Simulation summary

ion-pair production in the gas phase (e + In(NCO)$_3$ → In(NCO)$_2$⁺ + NCO⁻ + e) was studied in B2GP-PLYP-D3(BJ)//ωB97X-D3(BJ) (remark: not checked against measurements), where its thermochemical threshold at 0 K equals 8.15 eV.